First-principles data

We ran r2SCAN + spin-orbit coupling on negative charge carriers (e⁻) in cubic CdTe4Zn3 [P-43m, no. 215] and found that its thermopower at 600 K for a doping level of 1e+18 cm⁻³ is -308 μV/K, its thermopower at 600 K for a doping level of 1e+19 cm⁻³ is -136 μV/K and its thermopower at 600 K for a doping level of 1e+20 cm⁻³ is -65 μV/K. When negative charge carriers (e⁻) in orthorhombic CaLa2O4 [Pnma, no. 62] is calculated with r2SCAN + spin-orbit coupling, the thermopower at 600 K for a doping level of 1e+18 cm⁻³ is -621 μV/K, the thermopower at 600 K for a doping level of 1e+19 cm⁻³ is -424 μV/K, the thermopower at 600 K for a doping level of 1e+20 cm⁻³ is -233 μV/K and the thermopower at 600 K for a doping level of 1e+21 cm⁻³ is -67 μV/K. When negative charge carriers (e⁻) in monoclinic calcium metaniobate [C2/m, no. 12] is calculated with HSE06 + spin-orbit coupling, the thermopower at 600 K for a doping level of 1e+18 cm⁻³ is -668 μV/K, the thermopower at 600 K for a doping level of 1e+19 cm⁻³ is -470 μV/K, the thermopower at 600 K for a doping level of 1e+20 cm⁻³ is -278 μV/K and the thermopower at 600 K for a doping level of 1e+21 cm⁻³ is -126 μV/K. We ran r2SCAN + spin-orbit coupling on hole-type charge carriers in orthorhombic Al2As2Ga2O9 [Pbam, no. 55] and found that its thermopower at 600 K for a doping level of 1e+18 cm⁻³ is 823 μV/K, its thermopower at 600 K for a doping level of 1e+19 cm⁻³ is 625 μV/K, its thermopower at 600 K for a doping level of 1e+20 cm⁻³ is 426 μV/K and its thermopower at 600 K for a doping level of 1e+21 cm⁻³ is 227 μV/K.